Calculated properties

[r2SCAN+U] Ba3FeF9 [Pnma]: mh* along b = 14 m₀
[r2SCAN+rVV10] Sr₃InO [C2/m]: abs(CQ) for O = 1.11 MHz, highest O NQR frequency = 0.312 MHz
[hybrid DFT (HSE06)] CaZnO₂ [P3₁21]: theoretical direct band gap = 4.05 eV, theoretical energy gap including spin-orbit interaction = 4.03 eV
[DFT (r2SCAN)] Ba4Sr5Ir [I4/mmm]: minimum Sr–Ir interatomic distance = 2.92 Å, minimum Ba–Sr interatomic distance = 4.38 Å
[DFT (r2SCAN)] Sc2PtCu2 [Immm]: elastic constant C44 = 25.9 GPa, elastic constant C55 = 40.7 GPa, elastic constant C66 = 85.7 GPa
[r2SCAN+rVV10] InSb-IV [Cmcm]: worst-axis ρ0λ = 46.2 ×10⁻¹⁶ Ω m²
[r2SCAN+rVV10] C₁₀H₁₃Cl₃S₂Se [P1̄]: theoretical direct band gap = 2.60 eV
[DFT (r2SCAN)] Na₄Sc₃AlS₈ [R3̄m]: theoretical bandgap energy = 1.87 eV